{"formula": "Ti₄SiC₂", "sg": "P6₃/mmc", "xc": "DFT-r2SCAN", "enthalpy of formation [eV per atom]": -0.80}
{"formula": "D019 Mn3Ga", "sg": "P63/mmc", "case": "(0001) surface, sites: 1", "xc": "RPA, on RPBE's structures", "RPA adsorption energy of N [eV]": -0.04, "RPA adsorption energy of O [eV]": -0.91, "RPA adsorption energy of N relative to that of O [eV]": 0.87}
{"formula": "Ag18Bi5IrSe18", "sg": "P1", "xc": "r2SCAN+rVV10", "theoretical bandgap energy [eV]": 0.32}
{"formula": "Na₄(AsO₄)(OH)", "sg": "Pnma", "xc": "r2SCAN+rVV10", "incompressibility [GPa]": 54}